formula	space group	case	theory	remark	result	measured
CsGaS2-mC16	C2/c	(001) surface, 11.0 Å film	HSE06@PBE	-	calculated band gap 3.68 eV	-
orthorhombic NbTaHfC3	#44	neutral V_Ta defect, 30 atoms per supercell	DFT (r2SCAN)	-	mean outward shift of the defect site's first shell of neighbours 0.104 Å; largest shift of a host atom 0.141 Å	-
rhombohedral BiAu2Ag3	#155	-	DFT (LDA)	-	calculated band gap 0.00 eV	-
monoclinic CdCaCl4	#12	-	PBEsol+D3(BJ)	-	calculated band gap 3.63 eV	-
InGaAlN3	P3m1	-	DFT (PBEsol)	-	lattice constant a 3.268 Å; lattice constant c 16.07 Å	-
InSbSeTe2	R3m	sheet, 1 layer	HSE03	doubtful	electron affinity 4.15 eV	-
1T-SnSe2	-	In_Sn defect, substitution level 1/9	PBE+D3(BJ)	-	lattice constant a 3.867 Å; lattice constant c 5.836 Å; mean distance from the doped site to its 6 nearest neighbours 2.770 Å; change in volume per atom -1.341 %	-
cubic ordered HgTe0.75S0.25	#215	-	DFT (PBEsol)	-	formation energy -0.13 eV/atom	-
orthorhombic Ru2CaSrO6	#38	neutral V_O defect (site 2 of 4), 30 atoms per supercell	DFT (PBE)	-	density of states within about 0.4 eV of the Fermi level 0.670 states/eV per atom	-
trigonal NbZr2N3	#164	O_N defect (next to 6 Zr), substitution level 1/12	DFT (PBE)	-	density of states within about 0.4 eV of the Fermi level 0.367 states/eV per atom	-
InGaAs2	Cm	(010) surface, 8.3 Å film	DFT (PBE)	-	ionization energy 4.87 eV	-
trigonal GeSe2	#164	Al_Ge defect, substitution level 1/9	SevenNet-0 (machine-learned potential)	doubtful: it includes the strain energy of another functional's geometry	substitution energy -1.30 eV	-
trigonal ordered Ga0.375Al0.625N	#156	-	DFT (r2SCAN)	-	calculated widest gap near the Fermi level 3.563 eV; calculated gap between filled and empty levels 3.563 eV	-
tetragonal ordered Zn0.5Cd0.5Te	#115	-	DFT (PBEsol)	-	energy of mixing from ZnTe and CdTe in the F-43m structure 10.80 meV/atom	-
AlN	-	nanosheet	HSE03	-	electron affinity 2.18 eV	-
orthorhombic PbClI	#62	Te_Cl defect, substitution level 1/8	DFT (PBE)	-	net spin moment of the cell 0.999 μB; largest spin moment on one atom 0.320 μB	-
rhombohedral GeSb2S2Te2	#160	nanosheet, 1L	rev-vdW-DF2	-	calculated smallest direct gap 0.260 eV	-
tetragonal PtLi2H4	#139	-	DFT (r2SCAN)	-	volume 9.5 Å³/atom	-
tetragonal Pb2Pd	#140	(101) surface, 8.9 Å thick film	DFT (r2SCAN)	-	work function 3.99 eV	-
trigonal Zn5CdS6	#156	As_S defect (site 2 of 6), substitution level 1/18	DFT (r2SCAN)	-	substitution energy 2.55 eV	-
L10 CuNi	P4/mmm	-	DFT (PBE)	doubtful	density 8.939 g/cm³; mean distance to the nearest neighbour 2.508 Å; mean distance from Ni to its 12 nearest neighbours 2.523 Å; mean distance from Cu to its 12 nearest neighbours 2.523 Å	-
MgSiO3	C2/m	(100) surface, 6.3 Å film	LAK	-	calculated smallest direct gap 5.605 eV	bulk MgSiO3 (enstatite, Pbca): band gap = 8.8 eV (300 K, normal-incidence specular reflectance)
IrCoAl4	P4/mmm	neutral Ir vacancy, 24-atom cell, from the pure elements	DFT (r2SCAN)	doubtful: it includes the strain energy of another functional's geometry	formation energy 3.47 eV	-
monoclinic NbTaCN	#8	(010) surface, 9.0 Å thick film	DFT (PBE)	-	mean distance to the nearest neighbour 2.148 Å; distance between the film's outermost nuclei 7.338 Å; shortest distance between two atoms 2.006 Å	-